{"compound": "single W atom adsorbed on a pseudomorphic Cu bilayer on Rh(111)", "method": "DFT-PBEsol", "remark": "not checked against measurements; a lower site may have been missed; the adatom is metastable, as it's lower once it enters or rearranges the surface; it's partly embedded in the top layer; functionals disagree on its spin; the added element's arrangement is assumed", "activation energy for adatom hopping along the easiest direction [eV]": 0.441, "activation energy for adatom exchange with a surface atom [eV]": 0.178}
{"compound": "C2H4(ads) on HfN(100) with Hf/N termination", "method": "detailed balance with unit sticking on optB88-vdW//rev-vdW-DF2", "remark": "the same calculation in rev-vdW-DF2 missed its lab check on binding energies", "log10 of the rate constant for desorption in s⁻¹ at 200 °C": 4.2, "log10 of the rate constant for desorption in s⁻¹ at 300 °C": 6.3, "log10 of the rate constant for desorption in s⁻¹ at 400 °C": 7.7}